Simulation summary

crystal  system  theory  result
gallium nitride  aluminum dopant on a gallium site neighboring a calcium dopant on a gallium site, charge +1, spin 1, about C1 symmetry, nucleus: Ga with 4 N at 1.92 to 1.96 Å, 1.96 Å from the atom with the most spin, mean of 2 alike  DFT-HSE06  ⁶⁹Ga nuclear quadrupole coupling eQV_zz/h 22.0 MHz; nuclear quadrupole coupling asymmetry η 0.29; atomic spin population (Voronoi partitioning) -0.008 electrons; s-orbital spin population in the atom's PAW sphere -0.006 electrons; net p-electron spin within the atom's projector augmented-wave sphere -0.011 electrons; atomic d spin population ρd (PAW sphere) 0.009 electrons
β-gallium oxide  beryllium dopant on a gallium site neighboring an indium dopant on a gallium site, charge +1, spin 1, on the Ga site with 4 O at a mean 1.84 Å and the Ga site with 6 O at a mean 2.00 Å, about C1 symmetry, nucleus: Ga with 6 O at 1.91 to 2.16 Å, 2.16 Å from the atom with the most spin  DD-PBE0 on HSE06 geometries  ⁶⁹Ga nuclear quadrupole coupling eQV_zz/h 22.1 MHz; atomic spin population (Voronoi partitioning) -0.006 electrons